Simulation summary

When škáchaite (CaCo(CO3)2) is calculated with r2SCAN+U, the isochoric specific heat capacity (298 K) is 0.713 J/g·K.
We ran r2SCAN meta-GGA on BaSb2B4O12 in C2/c and found that its isochoric specific heat capacity (298 K) is 0.470 J/g·K.
We ran r2SCAN+rVV10 on Rb2YBiSe4 in P2/m, no. 10 and found that its isochoric specific heat capacity (298 K) is 0.248 J/g·K.
We ran r2SCAN+rVV10 on ordered Ba0.5Sr0.5AgP in P-3m1, no. 164 and found that its isochoric specific heat capacity (298 K) is 0.284 J/g·K.
We ran r2SCAN meta-GGA on Na5ErMo4O16 in I41/a and found that its isochoric specific heat capacity (298 K) is 0.540 J/g·K.
When SrCu2O3 in Cmmm, no. 65 is calculated with r2SCAN meta-GGA, the isochoric specific heat capacity (298 K) is 0.474 J/g·K.
When WCl4 in P-1, no. 2 is calculated with r2SCAN+U+rVV10, the isochoric specific heat capacity (298 K) is 0.352 J/g·K.
When parakeldyshite (Na2ZrSi2O7) in P-1 is calculated with r2SCAN meta-GGA, the isochoric specific heat capacity (298 K) is 0.691 J/g·K.
We ran r2SCAN+U on MgFeScO4 in Imma, no. 74 and found that its isochoric specific heat capacity (298 K) is 0.694 J/g·K.
When TiSnO4 in Cm is calculated with r2SCAN meta-GGA, the isochoric specific heat capacity (298 K) is 0.480 J/g·K.
When Y4Zr3O12 in P1, no. 1 is calculated with r2SCAN meta-GGA, the isochoric specific heat capacity (298 K) is 0.452 J/g·K.
We ran r2SCAN meta-GGA on half-Heusler LiZnAs in F-43m, no. 216 and found that its isochoric specific heat capacity (298 K) is 0.460 J/g·K.
We ran r2SCAN+rVV10 on YTeF in P4/nmm and found that its isochoric specific heat capacity (298 K) is 0.300 J/g·K.
We ran r2SCAN+U on Mn2Si(P2O7)2 in C2/c and found that its isochoric specific heat capacity (298 K) is 0.680 J/g·K.
When Cu3VTe2S2 in Cmm2, no. 35 is calculated with r2SCAN meta-GGA, the isochoric specific heat capacity (298 K) is 0.326 J/g·K.
When Cs5GeAs3 in Pnma, no. 62 is calculated with r2SCAN+rVV10, the isochoric specific heat capacity (298 K) is 0.228 J/g·K.